gallium arsenide, (Li_i–Mg_Ga) defect complex, charge 0, C2v symmetry, atom: the defect's Li, with 4 As, 5 Ga and 1 Mg as neighbours
functional: r2SCAN
Einstein wavenumber ν̃_E in the stiffest direction with the remaining atoms held fixed: 371 cm^-1
single-atom vibrational frequency along the axis of intermediate stiffness with all other atoms frozen: 366 cm^-1
lowest vibrational wavenumber from the single-atom partial Hessian (all other atoms frozen): 351 cm^-1

wurtzite ZnO in P63mc, Li on Zn's site next to interstitial Li, charge 0, Cs symmetry, atom: the defect's Li with the shorter distance to its nearest O, with 3 O, 1 Li and 4 Zn as neighbours
functional: r2SCAN
remark: the structure may be metastable in r2SCAN
Einstein wavenumber ν̃_E in the stiffest direction with the remaining atoms held fixed: 599 cm^-1
single-atom vibrational frequency along the axis of intermediate stiffness with all other atoms frozen: 404 cm^-1
lowest vibrational wavenumber from the single-atom partial Hessian (all other atoms frozen): 347 cm^-1

cubic diamond (carbon), (N_C–Mg_C) defect complex, charge -1, C3v symmetry, atom: the defect's N, with 3 C and 1 Mg as neighbours
functional: HSE06 at r²SCAN's lattice
Einstein wavenumber ν̃_E in the stiffest direction with the remaining atoms held fixed: 950 cm^-1

monoclinic zirconia, (N_O–Mg_Zr) defect complex, charge 0, at a 3-fold site of O, C1 symmetry, atom: the defect's N, with 1 O, 2 Zr and 1 Mg as neighbours
functional: r2SCAN
Einstein wavenumber ν̃_E in the stiffest direction with the remaining atoms held fixed: 799 cm^-1
single-atom vibrational frequency along the axis of intermediate stiffness with all other atoms frozen: 542 cm^-1
lowest vibrational wavenumber from the single-atom partial Hessian (all other atoms frozen): 377 cm^-1

cubic Y2O3 in Ia-3, F on O's site next to Si on Y's site, charge 0, C1 symmetry, atom: the defect's F, with 3 Y as neighbours
functional: r2SCAN
Einstein wavenumber ν̃_E in the stiffest direction with the remaining atoms held fixed: 400 cm^-1
single-atom vibrational frequency along the axis of intermediate stiffness with all other atoms frozen: 268 cm^-1
lowest vibrational wavenumber from the single-atom partial Hessian (all other atoms frozen): 175 cm^-1

BN in F-43m, Be on B's site next to C on B's site, charge 0, Cs symmetry, atom: the defect's C, with 4 N as neighbours
functional: RPBE at r²SCAN's lattice
Einstein wavenumber ν̃_E in the stiffest direction with the remaining atoms held fixed: 980 cm^-1

wurtzite AlN in P63mc, Si on Al's site next to Zn on Al's site, charge +1, C1 symmetry, atom: the defect's Si, with 4 N as neighbours
functional: PBEsol at r²SCAN's lattice
Einstein wavenumber ν̃_E in the stiffest direction with the remaining atoms held fixed: 567 cm^-1

zinc-blende ZnSe in F-43m, N on Se's site next to a vacancy of Se, charge -1, Cs symmetry, atom: the defect's N, with 4 Zn as neighbours
functional: r2SCAN
remark: the structure may be metastable in r2SCAN
Einstein wavenumber ν̃_E in the stiffest direction with the remaining atoms held fixed: 568 cm^-1
single-atom vibrational frequency along the axis of intermediate stiffness with all other atoms frozen: 512 cm^-1
lowest vibrational wavenumber from the single-atom partial Hessian (all other atoms frozen): 489 cm^-1

beta-Ga2O3 in C2/m, Li on Ga's site next to S on O's site, charge +2, at a 6-fold site of Ga and a 4-fold site of O, C1 but nearly Cs symmetry, atom: the defect's Li, with 4 O, 1 S and 2 Ga as neighbours
functional: r2SCAN
Einstein wavenumber ν̃_E in the stiffest direction with the remaining atoms held fixed: 625 cm^-1
single-atom vibrational frequency along the axis of intermediate stiffness with all other atoms frozen: 542 cm^-1
lowest vibrational wavenumber from the single-atom partial Hessian (all other atoms frozen): 468 cm^-1

gallium nitride, (P_N–Fe_Ga) defect complex, charge 0, C3v symmetry, atom: the defect's P, with 3 Ga and 1 Fe as neighbours
functional: r2SCAN
Einstein wavenumber ν̃_E in the stiffest direction with the remaining atoms held fixed: 419 cm^-1
single-atom vibrational frequency along the axis of intermediate stiffness with all other atoms frozen: 417 cm^-1
lowest vibrational wavenumber from the single-atom partial Hessian (all other atoms frozen): 409 cm^-1

cubic BAs in F-43m, vacancy of B next to interstitial H, charge 0, C3v symmetry, atom: the defect's H, with 1 As as neighbours
functional: r2SCAN
Einstein wavenumber ν̃_E in the stiffest direction with the remaining atoms held fixed: 2120 cm^-1
single-atom vibrational frequency along the axis of intermediate stiffness with all other atoms frozen: 563 cm^-1
lowest vibrational wavenumber from the single-atom partial Hessian (all other atoms frozen): 562 cm^-1

hexagonal La2O3 in P-3m1, F on O's site next to N on O's site, charge -2, at a 6-fold site of O and a 4-fold site of O, C1 symmetry, atom: the defect's F, with 6 La, 5 O and 1 N as neighbours
functional: r2SCAN
Einstein wavenumber ν̃_E in the stiffest direction with the remaining atoms held fixed: 227 cm^-1
single-atom vibrational frequency along the axis of intermediate stiffness with all other atoms frozen: 199 cm^-1
lowest vibrational wavenumber from the single-atom partial Hessian (all other atoms frozen): 187 cm^-1

rhombohedral LaAlO3 in R-3c, Mg on Al's site next to interstitial H, charge -2, C1 symmetry, atom: the defect's H, with 2 La, 4 O and 1 Mg as neighbours
functional: r2SCAN
remark: may depend on the cell's size and k-points
Einstein wavenumber ν̃_E in the stiffest direction with the remaining atoms held fixed: 1839 cm^-1
single-atom vibrational frequency along the axis of intermediate stiffness with all other atoms frozen: 1135 cm^-1
lowest vibrational wavenumber from the single-atom partial Hessian (all other atoms frozen): 1075 cm^-1

4H-silicon carbide, (V_Si–F_C) defect complex, 4H polytype, charge 0, C1 but nearly Cs symmetry, atom: the defect's F, with 3 Si as neighbours
functional: r2SCAN
Einstein wavenumber ν̃_E in the stiffest direction with the remaining atoms held fixed: 299 cm^-1
single-atom vibrational frequency along the axis of intermediate stiffness with all other atoms frozen: 233 cm^-1
lowest vibrational wavenumber from the single-atom partial Hessian (all other atoms frozen): 229 cm^-1

rutile germanium dioxide in #136, (V_O–N_O) defect complex, charge +1, nearly C2v symmetry, atom: the defect's N, with 3 Ge as neighbours
functional: r2SCAN
Einstein wavenumber ν̃_E in the stiffest direction with the remaining atoms held fixed: 891 cm^-1
single-atom vibrational frequency along the axis of intermediate stiffness with all other atoms frozen: 694 cm^-1
lowest vibrational wavenumber from the single-atom partial Hessian (all other atoms frozen): 367 cm^-1

tetragonal zirconium silicate in #141, (P_Si–N_O) defect complex, charge +1, Cs symmetry, atom: the defect's P, with 3 O and 1 N as neighbours
functional: r2SCAN
Einstein wavenumber ν̃_E in the stiffest direction with the remaining atoms held fixed: 779 cm^-1
single-atom vibrational frequency along the axis of intermediate stiffness with all other atoms frozen: 693 cm^-1
lowest vibrational wavenumber from the single-atom partial Hessian (all other atoms frozen): 660 cm^-1

HZO in #7, (Ta_Hf–Si_Hf) defect complex, polar orthorhombic phase, Hf and Zr in alternate (001) planes, charge -1, C1 symmetry, atom: the defect's Si, with 3 O as neighbours
functional: HSE06 at r²SCAN's lattice
Einstein wavenumber ν̃_E in the stiffest direction with the remaining atoms held fixed: 442 cm^-1

2H-molybdenum disulfide in #194, (Ti_Mo–O_S) defect complex, 2H polytype, at the measured lattice, charge -1, Cs symmetry, atom: the defect's O, with 1 Ti and 2 Mo as neighbours
functional: r2SCAN
Einstein wavenumber ν̃_E in the stiffest direction with the remaining atoms held fixed: 520 cm^-1
single-atom vibrational frequency along the axis of intermediate stiffness with all other atoms frozen: 468 cm^-1
lowest vibrational wavenumber from the single-atom partial Hessian (all other atoms frozen): 447 cm^-1